Calculated properties

Q: What does DD-PBE0 on HSE06 geometries give for a technetium substitutional on zirconium (TcZr) in m-zirconium oxide (charge +2, spin 1/2, about C1 symmetry)?
A: The integrated spin density summed over all O sites is 0.19 electrons, the integrated spin density summed over all Tc sites is 0.79 electrons and the integrated spin density summed over all Zr sites is 0.02 electrons.

Q: What does DD-PBE0 on HSE06 geometries give for Y on Zr's site in ZrSiO4 in I41/amd (charge 0, spin 1/2, about C1 symmetry) (remark: the defect's images may have set the spin's place)?
A: The integrated spin density summed over all O sites is 1.03 electrons, the integrated spin density summed over all Si sites is -0.01 electrons, the integrated spin density summed over all Y sites is 0.00 electrons and the integrated spin density summed over all Zr sites is -0.02 electrons.

Q: What does hybrid DFT (HSE06) give for Ta on Sn's site next to Zn on Sn's site in rutile SnO2 in P42/mnm (charge +1, spin 1, about C1 symmetry)?
A: The integrated spin density summed over all O sites is 2.04 electrons, the integrated spin density summed over all Sn sites is -0.03 electrons, the integrated spin density summed over all Ta sites is 0.00 electrons and the integrated spin density summed over all Zn sites is 0.00 electrons.

Task: estimate the DD-PBE0 on HSE06 geometries result for S on O's site next to a vacancy of O in wurtzite ZnO in P63mc (charge +1, spin 1/2, about Cs symmetry) (remark: this charge is never the stable one).
Answer: integrated spin density summed over all O sites 0.30 electrons, integrated spin density summed over all S sites 0.05 electrons and integrated spin density summed over all Zn sites 0.65 electrons

Task: estimate the hybrid DFT (HSE06) result for a vanadium substitutional on titanium in anatase titania in I4<sub>1</sub>/amd, no. 141 (charge 0, spin 1/2, about Cs symmetry).
Answer: integrated spin density summed over all O sites 0.00 electrons, integrated spin density summed over all Ti sites 0.03 electrons and integrated spin density summed over all V sites 0.97 electrons